Calculated properties

tetragonal InGaSe₂ [P4/mmm] / DFT (PBEsol) (remark: without LO-TO splitting) / highest zone-center phonon frequency 166 cm⁻¹
orthorhombic Co₄CuNiAl₂ [Cmmm] / MACE-MPA-0 (machine-learned potential) (remark: without LO-TO splitting) / highest zone-center phonon frequency 320 cm⁻¹